First-principles data

HfSSe (space group P2/m, #10), 2D sheet, layer count 2 | rev-vdW-DF2 | hole mass (harmonic mean over directions) 0.185 m_e
ZrSnTe (space group P4/nmm, #129), neutral tellurium on the zirconium site, 24 atoms/cell | LDA | density of states within about 0.4 eV of the Fermi level 0.321 states/eV per atom